AlN (P63mc, hexagonal), (10-10) cleavage through a layer of interstitial H, wurtzite phase, H areal density 1.62 nm⁻², i.e. 1 per 4 in-plane primitive cells, no net charge, cleavage between atomic layers separated by 1.79 Å, mixed Al/N termination on each side by HSE06 on r2SCAN geometries (remark: not checked against measurements; may depend on the slab's thickness) -> change in relaxed ideal work of fracture per H atom (energy at the new surface minus that in the bulk, negative if embrittling) -3.19 eV, relative shift of the relaxed separation work from the pure-crystal value -17.7 %, relaxed cleavage energy (sum over both faces) 3.85 J m⁻²